Simulation summary

Formula & Space group & Theory & d ln M/d ln V & Bulk modulus [GPa] \\
\hline
TiCoRhAl & F-43m, cubic & DFT (r2SCAN) & 1.35 & 191 \\
ZrTi$_{3}$Co$_{2}$ & Cmcm, orthorhombic & DFT (r2SCAN) & 5.93 & 140 \\
Y$_{6}$MoSb$_{2}$ & P-62m, hexagonal & r²SCAN+rVV10 & 12.4 & 61.0 \\
TaNi$_{4}$B$_{2}$ & Cmmm, orthorhombic & DFT (r2SCAN) & 11.3 & 269 \\
FeNi2ZnN & P4/mmm & DFT (r2SCAN) & 0.96 & 195 \\
CuC$_{5}$O$_{2}$N$_{2}$H$_{3}$Br & Pmc2$_{1}$, orthorhombic & r²SCAN+rVV10 & 0.03 & 21.4 \\
Ba$_{2}$SrCu & Cmcm, orthorhombic & r²SCAN+rVV10 & -0.78 & 12.9 \\
Co$_{2}$Ni & C2/m, monoclinic & DFT (r2SCAN) & 0.53 & 224 \\
Rh$_{2}$VTe$_{6}$ & C2/m, monoclinic & r²SCAN+rVV10 & 0.41 & 35.7 \\
MnRu & Pm-3m & DFT (r2SCAN) & 1.05 & 206 \\
Ni$_{3}$Ir$_{2}$Pt$_{2}$ & C2/m, monoclinic & DFT (r2SCAN) & 2.74 & 250 \\
GdCo$_{3}$Ga$_{2}$ & P6/mmm, hexagonal & DFT (r2SCAN) & 0.94 & 117 \\